Calculated properties

Calculations on an In atom (bonded to 6 O; 3.48 Å from the defect) at an O vacancy holding one H (charge -1; as H on metal; the missing O was bonded to 2 In and 1 Zn; nearest metals Zn at 1.4 Å, Ga at 1.5 Å, In at 2.4 Å, Zn at 2.9 Å and Zn at 3.5 Å) in amorphous InGaZnO4 (cooled at 3 K/ps) with r²SCAN (remark: not checked against measurements; a learned potential made the glass; metals trap two of the electrons, and in HSE06 such forms are almost never as stable as charge +1; without the cell's charged background, about 0.2 eV higher per unit of positive charge; with the core hole its sign may differ) yield an initial-state In 1s core-level shift (CLS) from the mean In binding energy in the defect-free film of -0.20 eV and an In 1s binding energy shift without final-state effects, relative to the same atom in the absence of the defect of -0.08 eV.